Simulation summary

[DFT-r2SCAN] InGaZnO4 quenched into the amorphous state at 3 K ps⁻¹, Ga atom (bonded to 4 O; 2.43 Å from the defect) at interstitial H (charge -1; as a hydroxyl; nearest metals Ga at 2.4 Å, Ga at 2.4 Å, In at 2.6 Å, In at 2.7 Å and In at 2.9 Å) (remark: not checked against measurements; a learned potential made the glass; metals trap two of the electrons, and in HSE06 such forms are almost never as stable as charge +1; without the cell's charged background, about 0.2 eV higher per unit of positive charge; with the core hole its sign may differ): initial-state Ga 1s core-level binding energy shift relative to the Ga average in the defect-free film = -0.10 eV, initial-state Ga 1s core-level binding energy shift relative to the same atom in the defect-free structure = 0.02 eV